## Pd3Co (P63/mmc), +1.5% biaxial strain in the (0001) plane, other dimensions held
MEAM (force field) results
strain energy: 10.65 meV per atom
mean in-plane stress σ_∥ (positive = tensile): 7.917 GPa

## Cu2InGa4 (C2/m), biaxial ε_∥ = +1.5%, (100) plane
r2SCAN results
remark: doubtful
strain energy: 2.979 meV per atom

## Ag6SeO6 (R-3), (11-20) in-plane biaxial strain of +2%, no out-of-plane cell relaxation
PET-OMat-S (machine-learned potential) results
strain energy: 4.235 meV per atom
mean in-plane stress σ_∥ (positive = tensile): 2.236 GPa

## TaP (I4_1md), +2% uniaxial deformation along [001], cell otherwise fixed
PBEsol results
strain energy: 5.589 meV per atom
longitudinal stress in uniaxial tension (+) or compression (−): 5.565 GPa

## L10 VRh, uniaxially strained by -1% along [100]
PET-OMat-S (machine-learned potential) results
strain energy: 1.341 meV per atom
longitudinal stress in uniaxial tension (+) or compression (−): -3.106 GPa

## K2LiScBr6 (I4/m), -0.75% biaxial strain in the (001) plane
r2SCAN results
strain energy: 0.375 meV per atom
mean in-plane stress σ_∥ (positive = tensile): -0.261 GPa

## KNp2Te6 (Immm), +1% biaxial strain in the (001) plane
MACE-MPA-0 (machine-learned potential) results
strain energy: 1.320 meV per atom
mean in-plane stress σ_∥ (positive = tensile): 0.611 GPa

## Nb3B4 (Immm), (010) in-plane biaxial strain of +2.4%, no out-of-plane cell relaxation
PET-MAD-S 1.6 (machine-learned potential) results
strain energy: 21.12 meV per atom
mean in-plane stress σ_∥ (positive = tensile): 13.19 GPa

## TiCo7 (Fm-3m), (001) in-plane biaxial strain of -2.25%, no out-of-plane cell relaxation
PBEsol results
strain energy: 18.02 meV per atom
mean in-plane stress σ_∥ (positive = tensile): -12.07 GPa

## InMn2Rh3 (P4/mmm), -1.6% uniaxial strain along [001]
MACE-MPA-0 (machine-learned potential) results
strain energy: 1.433 meV per atom
longitudinal stress in uniaxial tension (+) or compression (−): -1.943 GPa

## HfSn2Se6 (R-3), biaxial ε_∥ = -2%, (0001) plane
rev-vdW-DF2 results
strain energy: 6.251 meV per atom
mean in-plane stress σ_∥ (positive = tensile): -2.067 GPa

## MgLa3Ce3Sn (P-4m2), biaxial ε_∥ = +1%, (110) plane
SevenNet-l3i5 (machine-learned potential) results
strain energy: 0.988 meV per atom
mean in-plane stress σ_∥ (positive = tensile): 0.509 GPa